DFT results

GaCo4Fe (#12) was studied in r2SCAN, where its theoretical density equals 8.71 g cm⁻³, its decomposition energy ΔE_d (compound minus competing phases) equals 55 meV per atom, its cohesive energy E_c equals 4.52 eV atom⁻¹ and its electronic density of states at the Fermi level N(E_F) equals 0.68 per eV per atom.

Within r2SCAN, LaNbO3 (Pca21) is found to have a theoretical density of 6.55 g cm⁻³, a decomposition energy ΔE_d (compound minus competing phases) of -1 meV per atom and a cohesive energy E_c of 7.01 eV atom⁻¹.

Within r2SCAN, Cu2Nb2B (#166) is found to have a theoretical density of 7.57 g cm⁻³, a decomposition energy ΔE_d (compound minus competing phases) of 318 meV per atom, a cohesive energy E_c of 5.41 eV atom⁻¹ and an electronic density of states at the Fermi level N(E_F) of 0.76 per eV per atom.

Within r2SCAN, Ga3CuO5 (#187) (spin-restricted) is found to have a theoretical density of 6.10 g cm⁻³ and a cohesive energy E_c of 4.72 eV atom⁻¹.

Within r2SCAN+U, Y3NiO6 (Pnnm) is found to have a theoretical density of 5.06 g cm⁻³ and a decomposition energy ΔE_d (compound minus competing phases) of 270 meV per atom.

Hg3Sb2Se3 (R3m) was studied in r2SCAN+D4, where its theoretical density equals 7.58 g cm⁻³, its decomposition energy ΔE_d (compound minus competing phases) equals 33 meV per atom and its electronic density of states at the Fermi level N(E_F) equals 0.02 per eV per atom.

Within r2SCAN, MoW2O7 (#4) is found to have a theoretical density of 8.28 g cm⁻³, a decomposition energy ΔE_d (compound minus competing phases) of 27 meV per atom, a cohesive energy E_c of 6.33 eV atom⁻¹ and an electronic density of states at the Fermi level N(E_F) of 0.14 per eV per atom.

In experiments on Cr3C2 (Pnma), the cohesive energy is 5.59 eV per atom (from measured formation heat and elemental cohesive energies). In experiments on Cr3C2 (orthorhombic, Pnma), the density is 6.68 g/cm³ (theoretical density). Within r2SCAN, chrome carbide (#62) (spin-restricted) is found to have a theoretical density of 6.93 g cm⁻³, a cohesive energy E_c of 5.11 eV atom⁻¹ and an electronic density of states at the Fermi level N(E_F) of 0.656 per eV per atom.